## CoNi2Si6 (P-3m1), -1.5% biaxial strain in the (0001) plane
DFT-PBEsol results
a-axis length: 3.708 Å
cell length c: 9.414 Å
mass per unit volume: 5.109 g/cm³
mean nearest-neighbour distance: 2.278 Å
shortest Co–neighbor distance in the first coordination shell: 2.271 Å
largest Co–ligand distance in the first coordination shell: 2.275 Å